Calculated properties

At the PET-MAD-S 1.6+D3(BJ) (machine-learned potential) level, Cd3Zn3Se5Te [No. 8] shows a ΔEf of -0.74 eV/atom.